{"formula": "BiCuZn", "sg": "Cmcm, orthorhombic", "xc": "rVV10", "lowest optical phonon frequency at Γ (imaginary shown as negative) [cm-1]": 35.62}
{"formula": "Fr2Pd3Te4", "sg": "Fmmm, orthorhombic", "case": "Cs_{Fr} defect, 1-in-8 replacement", "xc": "r²SCAN", "substitutional energy [eV]": -0.11}
{"formula": "Al4Ga4S4Se3Te", "sg": "P3m1, trigonal", "xc": "LDA", "remark": "doubtful: it includes the strain energy of another functional's geometry", "energy of mixing ΔE_mix (reference states: GaAlTeS and GaAlSeS, both in space group P3m1) [meV atom⁻¹]": 0.985}
{"formula": "Cs2F6FeRb", "sg": "Fm-3m, cubic", "case": "(110) face, 9.7 Å thin film", "xc": "PBEsol", "net magnetization [Bohr magnetons per atom]": 0.50}
{"formula": "AgIn8", "sg": "I4/mmm, tetragonal", "xc": "r²SCAN", "mean atomic volume [Å3/atom]": 24.9}
{"formula": "thortveitite-type As2Mn2O7", "case": "(110) face, 5.2 Å thin film", "xc": "r²SCAN", "remark": "not the ground state", "net magnetization [Bohr magnetons per atom]": 0.91}
{"formula": "Au4Ba9Bi2La", "sg": "P1, triclinic", "case": "near pair", "xc": "PET-MAD-S 1.6 (machine-learned potential)", "binding energy E_b of the defect pair (negative for attraction) [eV]": -0.429}
{"formula": "AsCaFRh", "sg": "P4/nmm, tetragonal", "case": "neutral V_{Ca} defect, 32-atom simulation cell, with respect to the elemental phases", "xc": "PBEsol", "remark": "doubtful", "defect formation energy [eV]": 2.74}
{"formula": "SnGe4SSe4", "sg": "Cm", "case": "neutral Se interstitial, 30-atom cell", "xc": "PBEsol", "max. displacement of host atoms [Å]": 1.294}
{"formula": "Cu6TaTi2", "sg": "P6/mmm, hexagonal", "case": "Li_{Cu} defect, dopant: Li, 5.56%", "xc": "PBEsol", "density of states within about 0.4 eV of the Fermi energy [states/eV per atom]": 0.571}
{"formula": "C3OZr4", "sg": "Cmmm, orthorhombic", "case": "P_{O} defect, 1-in-4 replacement", "xc": "PBEsol", "substitutional energy [eV]": 4.26}
{"formula": "Fe2GeNb2Sc2Si3", "sg": "Cm, monoclinic", "xc": "r²SCAN", "ΔH_f [eV/atom]": -0.52}